Task: estimate the r²SCAN result for ZnInSn (space group #2).
Answer: hyperbolic window width 0.00 eV and average interband ε₂ between 800 and 2500 nm 78

Q: What does r2SCAN shifted to the HSE06 gap give for Ti2OsPtSb2 (space group #122)?
A: The calculated absorption onset energy minus bandgap is 0.33 eV, the direct absorption edge (α = 10 μm⁻¹) is 2.22 eV, the 589 nm absorption coefficient due to k-conserving transitions is 6.1 per μm and the η_max of an ideal 0.5 μm thick solar cell (direct transitions only) is 19.6 %.